Calculated properties

Within derived from G0W0 with the Bethe-Salpeter equation (from r²SCAN), RbYO2 (R-3m) is found to have a calculated optical bandgap mismatch relative to a target of 5.2 eV of 0.22 eV.
Within derived from G0W0 with the Bethe-Salpeter equation (from r²SCAN), Ba2AcTaO6 (C2/m) is found to have a calculated optical bandgap mismatch relative to a target of 5.2 eV of 0.36 eV.
KAlSCl2 (Ima2) was studied in derived from G0W0 with the Bethe-Salpeter equation (from r²SCAN), where its calculated optical bandgap mismatch relative to a target of 5.2 eV equals 0.22 eV.
Within derived from G0W0 with the Bethe-Salpeter equation (from r²SCAN), KMgBr3 (R3m) is found to have a calculated optical bandgap mismatch relative to a target of 5.2 eV of 0.18 eV.